{"compound": "Cu3P", "space_group": "Pm-3m", "method": "MACE-MPA-0 (machine-learned potential)", "remark": "doubtful: the cell is unstable against strain in DFT", "elastic stiffness c11 [GPa]": 172.8, "elastic stiffness c12 [GPa]": 10.30, "elastic stiffness c44 [GPa]": -3.47}
{"compound": "CdMnSi", "space_group": "P4/nmm", "method": "SevenNet-0 (machine-learned potential)", "remark": "not the ground state; doubtful: it relaxed to a cell whose proportions differ from the given one's by over 8%", "elastic stiffness c11 [GPa]": 102.4, "elastic stiffness c12 [GPa]": 33.23, "elastic stiffness c13 [GPa]": 50.72, "elastic stiffness c33 [GPa]": 140.6, "elastic stiffness c44 [GPa]": -72.48}
{"compound": "CaCrH6", "space_group": "R-3", "method": "PBEsol", "remark": "doubtful: the cell is unstable against strain in DFT", "elastic stiffness c11 [GPa]": 91.46, "elastic stiffness c12 [GPa]": 33.94, "elastic stiffness c13 [GPa]": 32.27, "elastic stiffness c33 [GPa]": 47.24, "elastic stiffness c44 [GPa]": -20.30}
{"compound": "Sc3GaN3As", "space_group": "P3m1", "system": "in the GaIn3N3As lattice", "method": "PBEsol", "elastic stiffness c11 [GPa]": 125.4, "elastic stiffness c12 [GPa]": 62.18, "elastic stiffness c13 [GPa]": 62.63, "elastic stiffness c33 [GPa]": 143.2, "elastic stiffness c44 [GPa]": -6.10}
{"compound": "TaLaSn2O6", "space_group": "R-3", "method": "SevenNet-l3i5 (machine-learned potential)", "elastic stiffness c11 [GPa]": 68.45, "elastic stiffness c12 [GPa]": 70.32, "elastic stiffness c13 [GPa]": 21.22, "elastic stiffness c33 [GPa]": 96.40, "elastic stiffness c44 [GPa]": 42.52}
{"compound": "HgSnPb3Se5", "space_group": "R3m", "method": "PET-OMat-S (machine-learned potential)", "elastic stiffness c11 [GPa]": -47.90, "elastic stiffness c12 [GPa]": 145.6, "elastic stiffness c13 [GPa]": 31.39, "elastic stiffness c33 [GPa]": 52.91, "elastic stiffness c44 [GPa]": -165.6}
{"compound": "Cd4Au", "space_group": "I4/m", "method": "SevenNet-l3i5 (machine-learned potential)", "remark": "doubtful: the cell is unstable against strain in DFT", "elastic stiffness c11 [GPa]": 71.95, "elastic stiffness c12 [GPa]": 61.06, "elastic stiffness c13 [GPa]": 56.26, "elastic stiffness c33 [GPa]": 72.15, "elastic stiffness c44 [GPa]": -2.08}
{"compound": "W2In2C", "space_group": "P63/mmc", "method": "PET-OMat-S (machine-learned potential)", "elastic stiffness c11 [GPa]": 210.6, "elastic stiffness c12 [GPa]": 90.84, "elastic stiffness c13 [GPa]": 82.45, "elastic stiffness c33 [GPa]": 300.6, "elastic stiffness c44 [GPa]": -76.20}